When La2Co15Br2 (P-3) is calculated with DFT-PBE, the volume is 17.3 Å³ per atom. We ran r²SCAN+U on Cr3WO6 (R-3) and found that its volume is 10.5 Å³ per atom.